DFT results

| formula | space group | functional | result |
|---|---|---|---|
| MnCo2CuN | P4/mmm | r2SCAN meta-GGA | nearest neighbours (Co–N) 1.86 Å; nearest neighbours (Mn–N) 1.95 Å; nearest neighbours (Mn–Cu) 2.64 Å |
| Ac2H5 | I4_1/amd | r2SCAN meta-GGA | nearest neighbours (Ac–H) 2.51 Å; nearest neighbours (H–H) 2.59 Å |
| PdAu14Sb | Amm2 | r2SCAN meta-GGA | nearest neighbours (Au–Au) 2.84 Å; nearest neighbours (Pd–Sb) 2.87 Å |
| Pd2Cu2Au | C2/m | r2SCAN meta-GGA | nearest neighbours (Cu–Cu) 2.59 Å; nearest neighbours (Pd–Cu) 2.62 Å; nearest neighbours (Cu–Au) 2.69 Å |
| Ba6Pt2In | C2/m | r2SCAN meta-GGA | nearest neighbours (Pt–Pt) 2.95 Å; nearest neighbours (Ba–Pt) 3.12 Å; nearest neighbours (Pt–In) 3.15 Å; nearest neighbours (Ba–In) 3.52 Å |
| Rb2NpO4(O2) | Immm | r2SCAN meta-GGA | nearest neighbours (O–O) 1.33 Å; nearest neighbours (Np–O) 1.88 Å; nearest neighbours (Rb–O) 2.85 Å |
| K2Ru(OH)6 | P-1 | r2SCAN meta-GGA | nearest neighbours (O–H) 0.98 Å; nearest neighbours (Ru–O) 1.99 Å; nearest neighbours (K–O) 2.71 Å |
| CaCd2NpO6 | R3 | r2SCAN meta-GGA | nearest neighbours (Np–O) 2.07 Å; nearest neighbours (Cd–O) 2.22 Å; nearest neighbours (Ca–O) 2.29 Å |
| Ca2InBi2 | P6_3/mmc | r2SCAN+rVV10 | nearest neighbours (In–Bi) 2.97 Å; nearest neighbours (Ca–Bi) 3.27 Å |
| Pt2TiAl | Pmmm | r2SCAN meta-GGA | nearest neighbours (Pt–Al) 2.62 Å; nearest neighbours (Ti–Ti) 2.76 Å |
| Y3Sc4Pd4 | Immm | r2SCAN meta-GGA | nearest neighbours (Sc–Pd) 2.68 Å; nearest neighbours (Y–Pd) 3.08 Å |
| AgPuI4 | P2/m | r2SCAN+rVV10 | nearest neighbours (Ag–I) 3.03 Å; nearest neighbours (Pu–I) 3.06 Å |
| Mn2FeInC | P4/mmm | r2SCAN meta-GGA | nearest neighbours (Fe–C) 1.94 Å; nearest neighbours (Mn–C) 2.05 Å; nearest neighbours (Mn–In) 2.82 Å |
| Sr2Pt6BAs | I4mm | r2SCAN meta-GGA | nearest neighbours (Pt–B) 2.07 Å; nearest neighbours (Pt–As) 2.33 Å; nearest neighbours (Sr–Pt) 2.98 Å |
| LaMnN2 | P1 | r2SCAN meta-GGA | nearest neighbours (Mn–N) 1.77 Å; nearest neighbours (La–N) 2.45 Å |
| Gd3AsSe2 | Immm | r2SCAN meta-GGA | nearest neighbours (Gd–As) 2.87 Å; nearest neighbours (Gd–Se) 2.92 Å |
| TaCoRh | P6_3/mmc | r2SCAN meta-GGA | nearest neighbours (Ta–Co) 2.45 Å; nearest neighbours (Rh–Rh) 2.65 Å |
| YUS4 | C2/m | r2SCAN+rVV10 | nearest neighbours (U–S) 2.58 Å; nearest neighbours (Y–S) 2.74 Å |
| Y2Mg3Cu4 | C2/m | r2SCAN meta-GGA | nearest neighbours (Cu–Cu) 2.33 Å; nearest neighbours (Mg–Cu) 2.65 Å; nearest neighbours (Y–Cu) 2.82 Å |
| Cr5Rh6Ga | Immm | r2SCAN meta-GGA | nearest neighbours (Rh–Ga) 2.57 Å; nearest neighbours (Cr–Rh) 2.59 Å |
| PrAs2 | P2_1/c | r2SCAN meta-GGA | nearest neighbours (As–As) 2.47 Å; nearest neighbours (Pr–As) 3.04 Å |
| Hf2Ga3Al3 | Pmmm | r2SCAN meta-GGA | nearest neighbours (Ga–Al) 2.81 Å; nearest neighbours (Hf–Ga) 2.83 Å; nearest neighbours (Hf–Al) 2.85 Å |
| SOBr2 | Pca2_1 | r2SCAN+rVV10 | nearest neighbours (S–O) 1.45 Å; nearest neighbours (S–Br) 2.26 Å |
| ScPaTe4 | P2/m | r2SCAN+rVV10 | nearest neighbours (Sc–Te) 2.94 Å; nearest neighbours (Pa–Te) 2.96 Å |
| Sc4Pt3Au | R-3m | r2SCAN meta-GGA | nearest neighbours (Sc–Pt) 2.81 Å; nearest neighbours (Sc–Au) 2.88 Å |
| C22H36CdN6O10S4 | P-1 | r2SCAN+rVV10 | nearest neighbours (H–C) 1.08 Å; nearest neighbours (N–O) 1.24 Å; nearest neighbours (N–C) 1.32 Å; nearest neighbours (C–O) 1.42 Å; nearest neighbours (C–S) 1.69 Å; nearest neighbours (Cd–O) 2.39 Å |
| AcNpO5 | Immm | r2SCAN meta-GGA | nearest neighbours (Np–O) 1.89 Å; nearest neighbours (Ac–O) 2.49 Å |
| Nb4MoRh5 | Pmmm | r2SCAN meta-GGA | nearest neighbours (Rh–Rh) 2.72 Å; nearest neighbours (Nb–Mo) 2.74 Å; nearest neighbours (Nb–Rh) 2.76 Å |
| VHSeS | R3m | r2SCAN+rVV10 | nearest neighbours (V–H) 1.84 Å; nearest neighbours (V–S) 2.39 Å; nearest neighbours (H–Se) 2.47 Å |
| Mo2NCl7 | P-1 | r2SCAN+U+rVV10 | nearest neighbours (Mo–N) 1.71 Å; nearest neighbours (Mo–Cl) 2.26 Å |
| C12H7CuF5N | P-1 | r2SCAN+rVV10 | nearest neighbours (H–C) 1.08 Å; nearest neighbours (C–F) 1.34 Å; nearest neighbours (N–C) 1.35 Å; nearest neighbours (C–C) 1.38 Å; nearest neighbours (Cu–C) 1.86 Å |
| SrCaGa4 | Imm2 | r2SCAN meta-GGA | nearest neighbours (Ga–Ga) 2.64 Å; nearest neighbours (Ca–Ga) 3.08 Å; nearest neighbours (Sr–Ga) 3.15 Å |